Calculated properties

Q: What does LAK give for the Y-Ni-Al compound YNiAl (P-62m, #189)?
A: The V/N is 18.7 Å³ per atom.

Q: What does SCAN give for wurtzite zinc monosulfide (P6_3mc, #186) ((0001)-plane biaxial strain: -1.5%, cell clamped out of plane)?
A: The total energy per atom referenced to zero strain is 6.421 meV per atom and the average in-plane normal stress (+ tensile, − compressive) is -3.144 GPa.

Task: estimate the DFT (r2SCAN) result for TiNbC2 (titanium niobium carbide) (P4/mmm, #123).
Answer: V/N 10.7 Å³ per atom

Task: estimate the DFT-PBE result for Lu2GaAlO6 (lutetium gallium aluminum oxide) (R3, #146) (remark: without LO-TO splitting).
Answer: ω_max(Γ) 660 1/cm

Task: estimate the SevenNet-l3i5 (machine-learned potential) result for Yb3SnO (ytterbium tin oxide) (Pm-3m, #221).
Answer: Hill shear modulus 38.28 GPa, VRH-averaged elastic modulus E 96.38 GPa, C11 117.6 GPa, C12 41.11 GPa and C44 38.30 GPa

Task: estimate the LAK result for the Ir-Pt compound IrPt (R-3m, #166).
Answer: enthalpy of formation 0.10 eV atom⁻¹

Task: estimate the PBE+D3(BJ) result for Ga7AlN3As5 (Cm, #8).
Answer: density of electronic states g(E) within roughly 0.4 eV on either side of the Fermi level 0.108 states/eV per atom

Task: estimate the DFT-PBEsol result for Hf2ZrNbO8 (hafnium zirconium niobium oxide) (Pmm2, #25) (remark: doubtful).
Answer: density of electronic states g(E) within roughly 0.4 eV on either side of the Fermi level 0.258 states/eV per atom